Calculated properties

Within WC, delafossite AgAlO2 in R-3m, No. 166 (uniaxially strained by +1.5% along [11-20]) is found to have an electron effective mass of 0.48 electron masses. Within MACE-MPA-0 (machine-learned potential), Y5NiTe4 in I4/m, No. 87 is found to have a shear modulus (Hill average) of 29.70 GPa, a Young's modulus (Hill average) of 75.59 GPa, an elastic constant C11 of 104.8 GPa, an elastic constant C12 of 34.18 GPa, an elastic constant C13 of 21.69 GPa and an elastic constant C33 of 134.7 GPa. PdNiSn4 in P4/mmm, No. 123 was studied in SevenNet-l3i5 (machine-learned potential) (remark: without LO-TO splitting), where its highest zone-center phonon equals 123 cm⁻¹. MnO in R-3m (-1.2% biaxial strain in the (0001) plane) was studied in PBEsol+U, where its magnetic moment equals 0.00 μB per atom. ordered Cu2ZnSn0.5Ge0.5Se4 in C2, No. 5 was studied in HSE06, where its computed band gap equals 1.01 eV. ZrWNbC3 in P3m1, No. 156 was studied in HSE06, where its computed band gap equals 0.00 eV. Sc4CAs2 in I4/mmm was studied in PET-OMat-S (machine-learned potential), where its lowest optical phonon at the zone centre (negative if imaginary) equals 110.2 cm⁻¹. Within BLYP, Rb2BaZn2S4 in P-1 (P-1 order with 50% unlike pairs) (remark: doubtful: it includes the strain energy of another functional's geometry) is found to have a formation energy of -1.35 eV per atom. Pb3STeSe in C2/m, No. 12 (biaxially strained by -2.4% in the (100) plane) was studied in r2SCAN+rVV10, where its electron effective mass equals 0.14 electron masses. Y2PdZnO6 in R-3 was studied in PBEsol, where its computed band gap equals 1.66 eV. Within HSE12s, CoGe in F-43m, No. 216 (remark: doubtful: it includes the strain energy of another functional's geometry) is found to have an energy relative to the C2/m structure of 829.1 meV/atom. Within r2SCAN+D3(BJ), PtNb2S6 in P1, No. 1 is found to have a volume of 19.4 Å³ per atom. Mn2Fe4CoNi5 in Pmm2, No. 25 (uniaxially strained by +1% along [010]) was studied in HSE06, where its density of states within about 0.4 eV of the Fermi level equals 0.385 states/eV per atom, its spin polarisation near the Fermi level equals -44.45 % and its largest spin moment on one atom equals 3.754 μB. La3Ru2Sn3 in C2/m was studied in PBEsol, where its bulk modulus equals 74 GPa. SrZnGe2O6 in R-3 was studied in HSE06, where its volume equals 13.2 Å³ per atom. Within MVS, GaAl2P2As in P3m1, No. 156 is found to have an electron effective mass of 0.36 electron masses. Within GAM, Ga6AlP6Sb in R3m, No. 160 (remark: doubtful: it includes the strain energy of another functional's geometry) is found to have a formation energy of -0.23 eV per atom. Within PBEsol, Au2AgPd2Zn2 in C2/m, No. 12 is found to have a bulk modulus of 154 GPa. Mo3Au in Pm-3n, No. 223 was studied in HSE06, where its density of states within about 0.2 eV of the Fermi level equals 0.584 states/eV per atom. Within HSE06, CdAl2O4 in Imma (on the lattice of CdFe2O4) is found to have a computed band gap of 3.23 eV. In3Ga2N2Sb3 in C2, No. 5 was studied in PET-MAD-S 1.6 (machine-learned potential), where its volume equals 23.3 Å³ per atom. Rb2SnBr2I2 in I4/mmm, No. 139 was studied in AM05 (remark: doubtful: it includes the strain energy of another functional's geometry), where its formation energy equals -1.27 eV per atom. Within optB88-vdW, MnSn2 in I4/mcm, No. 140 is found to have a density of states within about 0.2 eV of the Fermi level of 0.700 states/eV per atom, a spin polarisation near the Fermi level of -17.42 % and a largest spin moment on one atom of 2.729 μB. Experimentally, it has an ordered moment of 2.36 μB (CuAl2 (C16) type, for Mn, 77 K, neutron diffraction). Within PBEsol+SOC, Sc2SbBi in R-3m, No. 166 is found to have a density of states within about 0.2 eV of the Fermi level of 0.215 states/eV per atom. Within LDA, a sheet of HfZrTaS6 (+2.4% biaxial strain in its plane) is found to have a density of states within about 0.2 eV of the Fermi level of 0.434 states/eV per atom. Within HSE06, Ba2Ag3Se2S2 in I4/mmm, No. 139 is found to have a computed band gap of 0.00 eV. LiBi2NbSe6 in C2/m was studied in GW (G0W0@r2SCAN) (remark: doubtful), where its computed smallest direct gap equals 0.831 eV. SrBi2SnO6 in R3, No. 146 (biaxially strained by -0.8% in the (10-10) plane) was studied in PBEsol, where its volume equals 15.4 Å³ per atom. V2Ni in I4/mmm was studied in PET-OMat-S (machine-learned potential), where its lowest optical phonon at the zone centre (negative if imaginary) equals 176.6 cm⁻¹. Fe2Co7 in P-31m was studied in PBEsol+DMFT, where its largest lasting moment of a d shell in the paramagnet equals 1.451 μB, its largest instantaneous moment of a d shell equals 2.237 μB and its mass enhancement of the quasiparticles equals 2.285. HfWAg in P4/nmm, No. 129 was studied in r2SCAN-L, where its computed band gap equals 0.00 eV. Within HSE06, PdFeOTe in Pmmn (spins up-up-down-down) is found to have a computed band gap of 0.00 eV.